Calculations on trigonal Sc<sub>6</sub>O (P-31m, trigonal) (at 0.5 gigapascals) with r²SCAN yield a unit-cell edge length a of 5.690 Å, a lattice parameter c of 5.204 Å, a density of 3.252 g/cm^3, a mean nearest-neighbour distance of 2.238 Å, a shortest Sc–neighbor distance in the first coordination shell of 2.238 Å and a maximum first-shell bond length around scandium of 2.238 Å. Calculations on orthorhombic IrAgIn<sub>2</sub> (Pmmm, orthorhombic) (with the lattice vectors of IrRhIn<sub>2</sub>) with PBEsol yield a density of electronic states g(E) within roughly 0.2 eV on either side of the Fermi level of 0.337 states/eV per atom, an average v<sub>F</sub> of 7.138 10⁵ m/s, a polarization-averaged intraband plasma energy of 5.824 eV and a ρ × λ (directional average) of 12.80 10⁻¹⁶ Ω m².